| crystal | space group | theory | result |
|---|---|---|---|
| Y3AgZn2 | P4/mmm, #123 | r2SCAN+D3(BJ)-ATM | cell volume per atom 23 Å3/atom |
| W3Ta3Al2 | Pmm2, #25 | PET-OMAD-S (machine-learned potential) | heat of formation -0.1 eV per atom |